We ran r2SCAN on InMnZrF₇ (indium manganese zirconium fluoride) (space group Cmcm) and found that its magnetic moment is 0.5 μ_B/atom.

When Cr2AlNbSe6 (space group R3) (+0.75% biaxial strain in the (0001) plane) is calculated with PBEsol, the magnetic moment is 0.4 μ_B/atom.

We ran PW91 on MnP-type cobalt arsenide (ε_biax = +1.5% in the (001) plane) and found that its magnetic moment is 0.1 μ_B/atom.

We ran LDA+U on NiO (space group P4/nmm) (on the lattice of SnO) and found that its magnetic moment is 0.7 μ_B/atom.